As2 Ba1 O8 Zr1 (space group P-3m1, #164) / PBEsol / lowest ω_opt(Γ) (< 0 if imaginary): -52.62 cm^-1 / mean clamped-ion dielectric constant: 3.394 / mean long-wavelength refractive index: 1.842 / Δn (ne − no): -0.018
Al2 P1 Ti6 (space group P-62m, #189) / MS-PBEl / cell volume per atom: 16.3 Å³ per atom
Ta4NbW (space group C2/m), +1.6% biaxial strain in the (010) plane / PBEsol / cell volume per atom: 17.5 Å³ per atom
half-Heusler TaIrGe, -1% biaxial strain in the (110) plane / r²SCAN / E_strain: 4.135 meV per atom / average in-plane stress (tensile positive): -3.775 GPa
Ti3As4 (space group I-43d) / r²SCAN / D(E) averaged from about 0.4 eV below to about 0.4 eV above EF: 0.451 states/eV per atom
Pb4SSe2Te (space group R3m), +3% biaxial strain in the (11-20) plane, other dimensions held / GFN1-xTB (tight binding) / lowest ω_opt(Γ) (< 0 if imaginary): 27.36 cm^-1
Sr2PCl (space group R-3m) / HSE06@PBE / calculated band gap: 2.21 eV
Al1 O3 Pb1 (space group P-31m, #162) / r²SCAN / cell volume per atom: 14.9 Å³ per atom
B11 TiCu, -3% biaxial strain in the (110) plane / r2SCAN+D3(BJ) / D(E) averaged from about 0.2 eV below to about 0.2 eV above EF: 0.524 states/eV per atom / Fermi-surface average of vF: 4.265 10⁵ m/s / E_strain: 25.53 meV per atom / average in-plane stress (tensile positive): -10.79 GPa
ordered LaIn0.5Ga1.5Al2 (space group Amm2, #38), -0.8% uniaxial strain along [001] / SCAN / D(E) averaged from about 0.2 eV below to about 0.2 eV above EF: 0.505 states/eV per atom
Fe2 Li1 Si1 (space group Fm-3m, #225) / r²SCAN (remark: doubtful; without LO-TO splitting) / ω_max(Γ): 465 cm^-1
YCuSe2 (space group R-3m) / DD-RSH-CAM / calculated band gap: 3.25 eV